First-principles data

orthorhombic Sc5TiIr6 (#71); r2SCAN; interband ε2 (0.5 eV): 63; interband ε2 (0.75 eV): 37; interband ε2 (1 eV): 34; interband ε2 (1.25 eV): 34; interband ε2 (1.5 eV): 27; interband ε2 (2 eV): 14
tetragonal Ag4OF2 (#139); r2SCAN; interband ε2 (3 eV): 3.6; interband ε2 (5 eV): 3.9
hexagonal Ti4ZnInO2 (#187); r2SCAN; interband ε2 (3 eV): 11; interband ε2 (5 eV): 10
rhombohedral Sc3Ni7Cu2 (#166); r2SCAN; interband ε2 (0.5 eV): 114; interband ε2 (0.75 eV): 85; interband ε2 (1 eV): 56; interband ε2 (1.25 eV): 36; interband ε2 (1.5 eV): 34; interband ε2 (2 eV): 22
tetragonal Sr5Ge3 (#140); r2SCAN; interband ε2 (0.5 eV): 3.6; interband ε2 (0.75 eV): 6.2; interband ε2 (1 eV): 6.6; interband ε2 (1.25 eV): 7.5; interband ε2 (1.5 eV): 11; interband ε2 (2 eV): 12
LaIrGe2 (Immm); r2SCAN; interband ε2 (0.5 eV): 43; interband ε2 (0.75 eV): 29; interband ε2 (1 eV): 27; interband ε2 (1.25 eV): 18; interband ε2 (1.5 eV): 17; interband ε2 (2 eV): 13
hexagonal ZrTi2B6 (#191); r2SCAN; interband ε2 (0.5 eV): 34; interband ε2 (0.75 eV): 38; interband ε2 (1 eV): 37; interband ε2 (1.25 eV): 34; interband ε2 (1.5 eV): 29; interband ε2 (2 eV): 23
hexagonal ScIr6Si4 (#187); r2SCAN; interband ε2 (0.5 eV): 42; interband ε2 (0.75 eV): 34; interband ε2 (1 eV): 25; interband ε2 (1.25 eV): 18; interband ε2 (1.5 eV): 20; interband ε2 (2 eV): 23
tetragonal Sr2Pd4BiSb3 (#115); r2SCAN; interband ε2 (3 eV): 7.0; interband ε2 (5 eV): 7.4
tetragonal LaZn2GaGe (#129); r2SCAN; interband ε2 (0.5 eV): 67; interband ε2 (0.75 eV): 30; interband ε2 (1 eV): 35; interband ε2 (1.25 eV): 38; interband ε2 (1.5 eV): 30; interband ε2 (2 eV): 25
rhombohedral FePt2Ag (#166); r2SCAN; interband ε2 (0.5 eV): 58; interband ε2 (0.75 eV): 36; interband ε2 (1 eV): 29; interband ε2 (1.25 eV): 22; interband ε2 (1.5 eV): 21; interband ε2 (2 eV): 16
orthorhombic Y2NiAg3 (#25); r2SCAN; interband ε2 (0.5 eV): 59; interband ε2 (0.75 eV): 52; interband ε2 (1 eV): 36; interband ε2 (1.25 eV): 24; interband ε2 (1.5 eV): 20; interband ε2 (2 eV): 13
hexagonal Ba2Sr3InGa5 (#187); r2SCAN; interband ε2 (0.5 eV): 47; interband ε2 (0.75 eV): 39; interband ε2 (1 eV): 33; interband ε2 (1.25 eV): 26; interband ε2 (1.5 eV): 20; interband ε2 (2 eV): 16
LaPd2SnP (P4/nmm); r2SCAN; interband ε2 (0.5 eV): 48; interband ε2 (0.75 eV): 36; interband ε2 (1 eV): 23; interband ε2 (1.25 eV): 18; interband ε2 (1.5 eV): 15; interband ε2 (2 eV): 14
monoclinic Sr2Pt2In (#15); r2SCAN; interband ε2 (0.5 eV): 58; interband ε2 (0.75 eV): 36; interband ε2 (1 eV): 35; interband ε2 (1.25 eV): 29; interband ε2 (1.5 eV): 21; interband ε2 (2 eV): 15
monoclinic Mg6In5Ge (#10); r2SCAN; interband ε2 (0.5 eV): 105; interband ε2 (0.75 eV): 39; interband ε2 (1 eV): 33; interband ε2 (1.25 eV): 25; interband ε2 (1.5 eV): 15; interband ε2 (2 eV): 22
tetragonal Sr2Zn3InSn4 (#115); r2SCAN; interband ε2 (3 eV): 20; interband ε2 (5 eV): 4.5
LaRh2Si2 (P4/nmm); r2SCAN; interband ε2 (0.5 eV): 52; interband ε2 (0.75 eV): 55; interband ε2 (1 eV): 45; interband ε2 (1.25 eV): 27; interband ε2 (1.5 eV): 15; interband ε2 (2 eV): 13
tetragonal ScCu8Zn4 (#139); r2SCAN; interband ε2 (3 eV): 10; interband ε2 (5 eV): 4.6
PtAuZn4 (C2/m); r2SCAN; interband ε2 (0.5 eV): 60; interband ε2 (0.75 eV): 35; interband ε2 (1 eV): 24; interband ε2 (1.25 eV): 24; interband ε2 (1.5 eV): 16; interband ε2 (2 eV): 10
La3Pd8Zn3 (C2/m); r2SCAN; interband ε2 (0.5 eV): 60; interband ε2 (0.75 eV): 46; interband ε2 (1 eV): 35; interband ε2 (1.25 eV): 25; interband ε2 (1.5 eV): 20; interband ε2 (2 eV): 17
tetragonal Ti4MnCo3 (#123); r2SCAN; interband ε2 (3 eV): 28; interband ε2 (5 eV): 9.8
Ba2Au3ZnSn4 (P-4m2); r2SCAN; interband ε2 (0.5 eV): 53; interband ε2 (0.75 eV): 25; interband ε2 (1 eV): 19; interband ε2 (1.25 eV): 18; interband ε2 (1.5 eV): 16; interband ε2 (2 eV): 14
tetragonal Y2MgRu5B2 (#127); r2SCAN; interband ε2 (3 eV): 13; interband ε2 (5 eV): 9.2
Mg14CuBi (P-6m2); r2SCAN; interband ε2 (3 eV): 5.0; interband ε2 (5 eV): 1.1
monoclinic Sr2AuSn3 (#8); r2SCAN; interband ε2 (0.5 eV): 58; interband ε2 (0.75 eV): 38; interband ε2 (1 eV): 29; interband ε2 (1.25 eV): 30; interband ε2 (1.5 eV): 25; interband ε2 (2 eV): 20
monoclinic Ti2Nb6Rh (#12); r2SCAN; interband ε2 (0.5 eV): 153; interband ε2 (0.75 eV): 81; interband ε2 (1 eV): 57; interband ε2 (1.25 eV): 45; interband ε2 (1.5 eV): 38; interband ε2 (2 eV): 29
Pd2Zn3Al2 (C2/m); r2SCAN; interband ε2 (0.5 eV): 33; interband ε2 (0.75 eV): 32; interband ε2 (1 eV): 33; interband ε2 (1.25 eV): 30; interband ε2 (1.5 eV): 29; interband ε2 (2 eV): 21
Zr4RhIr2 (R-3m); r2SCAN; interband ε2 (0.5 eV): 37; interband ε2 (0.75 eV): 27; interband ε2 (1 eV): 23; interband ε2 (1.25 eV): 22; interband ε2 (1.5 eV): 23; interband ε2 (2 eV): 16
ScZrNiIr (F-43m); r2SCAN; interband ε2 (0.5 eV): 81; interband ε2 (0.75 eV): 63; interband ε2 (1 eV): 36; interband ε2 (1.25 eV): 23; interband ε2 (1.5 eV): 16; interband ε2 (2 eV): 11
monoclinic Ag2Zn5Ga5 (#12); r2SCAN; interband ε2 (0.5 eV): 165; interband ε2 (0.75 eV): 103; interband ε2 (1 eV): 64; interband ε2 (1.25 eV): 55; interband ε2 (1.5 eV): 48; interband ε2 (2 eV): 26
tetragonal MgNi4Si2 (#140); r2SCAN; interband ε2 (3 eV): 8.6; interband ε2 (5 eV): 7.7